{"formula": "CaLu2CF4", "sg": "R-3m", "xc": "r²SCAN, with faces that a learned potential relaxed and DFT didn't", "formation energy of a 5 nm particle, from slabs that a learned potential relaxed and DFT didn't [eV per atom]": -3.152}
{"formula": "LaCuOS", "sg": "P4/nmm, No. 129", "xc": "DFT (r2SCAN)", "magnetic moment [μB/atom]": 0.00}
{"formula": "HfV2", "sg": "I41/amd", "case": "(101) surface", "xc": "DFT (r2SCAN)", "surface energy [J/m2]": 2.14}
{"formula": "ordered Rb₀.₅Na₀.₅BO₂", "sg": "R32, No. 155", "xc": "DFT (r2SCAN)", "volume [Å³/atom]": 14.1}
{"formula": "MgH₂F₄", "sg": "Pnnm, No. 58", "xc": "r²SCAN+rVV10", "density [g/cm³]": 2.37, "energy above competing phases [meV/atom]": 21, "cohesive energy [eV/atom]": 4.03}
{"formula": "solid solution of 47 mol% GaAs in InAs, Zn-doped at a level of 10^18.7 cm⁻³, grown under hydrogen (10^−1 bar, 900 °C, anion share 0.6) and thermally annealed at 400 °C", "xc": "HSE (33% exact exchange) defect energies with PBEsol corrections in mass action", "log10 of the holes per cm³": 18.70}
{"formula": "BaCa₃Hf₂O₇(O₂)", "sg": "Pmc2₁, No. 26", "xc": "DFT (r2SCAN)", "magnetic moment [μB/atom]": 0.00}
{"formula": "AcCuC", "sg": "C2/m, No. 12", "case": "compare: mixture", "xc": "BEEF-vdW", "formation energy in BEEF-vdW [eV per atom]": -0.161, "spread of the formation energy over BEEF-vdW's ensemble [eV per atom]": 0.124, "spread of the energy above the mixture of its competing phases [meV per atom]": 11, "share of the ensemble in which it lies below the mixture of its competing phases [%]": 0.0}